Calculated properties

According to r²SCAN+U, the barium yttrium iron oxide Ba2YFeO6 (Fm-3m, no. 225) has a density of 6.21 g/cm³. According to Boltzmann equation in PET-OMat, on a structure that the potential relaxed and DFT didn't, Cs2Ni2Cr3O12 (P213) (temperature: 300) has a mean lattice thermal conductivity at 300 K by the Boltzmann equation in a learned potential of 1.02 W/(m K), a lattice thermal conductivity in its best direction at 300 K by the Boltzmann equation in a learned potential of 1.02 W/(m K), a lattice thermal conductivity in its worst direction at 300 K by the Boltzmann equation in a learned potential of 1.02 W/(m K), a ratio of the best direction's lattice thermal conductivity to the worst's at 300 K by the Boltzmann equation in a learned potential of 1.00, a mean lattice thermal conductivity with one isotope of each element at 300 K by the Boltzmann equation in a learned potential of 1.02 W/(m K) and a mean width of the phonons, as a share of their frequency, at 300 K by the Boltzmann equation in a learned potential of 3.89 %.